Simulation summary

gaseous Sn(O)Me, name: methyloxotin
functional: ωB97M-V without VV10//ωB97X-D3(BJ)
remark: not checked against measurements
mean static electronic polarizability ⟨α⟩: 9.99 Å3

bare TiN (100) substrate, N atom (bonded to 2 C, and to Ti of the surface) of intact adsorbed imidazole, adsorbate coverage of 0.86 per nm²
functional: r²SCAN ΔSCF on r²SCAN+rVV10 geometries
remark: not checked against measurements
initial-state part of the N 1s shift (relative to N bonded to 2 C in gaseous imidazole, after adding the adsorbate-free surface's work function): 1.65 eV

gaseous TaF5(CO), name: carbonylpentafluorotantalum
functional: ωB97M-V without VV10//ωB97X-D3(BJ)
dipole moment: 2.04 D

Si(111), with one F on each top Si atom, recoil ejection of SiF from the surface, kick along the outward normal to the group SiF as a whole, which has 3 Si-Si bonds to the surface and whose Si lies 1.61 Å below the highest atom, 1.15 nm² cell at 0 K, one trajectory after a recoil of 7.628 eV
functional: r²SCAN molecular dynamics
SiF kinetic energy perpendicular to the surface at 9.45 fs: 6.71 eV
SiF kinetic energy perpendicular to the surface at 20.08 fs: 4.59 eV
SiF kinetic energy perpendicular to the surface at 33.76 fs: 2.58 eV
SiF kinetic energy perpendicular to the surface at 50.28 fs: 1.92 eV
SiF kinetic energy perpendicular to the surface at 68.81 fs: 1.48 eV
SiF kinetic energy perpendicular to the surface at 91.69 fs: 1.13 eV

Mo (110), bare, reaction GaMe3 → C3H8Ga* + H* (by C-H scission; GaMe3 = trimethylgallium) at a full inhibitor layer of butanethiol (bound by BuSH → C4H9S* + ½ H2; 5.9 per nm²), less one molecule per cell,, 1.54 nm² supercell, gas pressure 10 Pa
functional: transition-state theory on optB88-vdW//r²SCAN+rVV10
remark: not checked against measurements; from a constrained structure, not a true saddle; the top may be a constrained point on the way into the layer; with estimated vibrations
Arrhenius activation energy of the reaction from the adsorbed state at 250 °C: 1.16 eV
log10 k_fwd (k_fwd in s⁻¹, adsorbed reactant) at 250 °C: 0.9
log10 of the probability of reaction per gas-surface collision at 250 °C: -11.1

the gas-phase dissociative electron attachment e⁻ + Sb(NH2)3 → Sb(NH2)2⁻ + NH2
functional: B2GP-PLYP-D3(BJ)//ωB97X-D3(BJ)
remark: not checked against measurements
minimum energy thermochemically required for the reaction at 0 K: 2.02 eV

gaseous Al(vinyl)2, name: divinylaluminium
functional: ωB97M-V without VV10//ωB97X-D3(BJ)
remark: not checked against measurements
mean static electronic polarizability ⟨α⟩: 13.6 Å3

added Pb atom in organosilicate glass (SiCOH), methyl-to-silicon ratio 2:3, averaged over the lowest-energy site in each cell
functional: HSE06 on r²SCAN geometries
remark: not checked against measurements; the glass is a bond-switching model
(2+/+) charge transition level above the VBM: 2.61 eV
(+/0) charge transition level above the VBM: 4.11 eV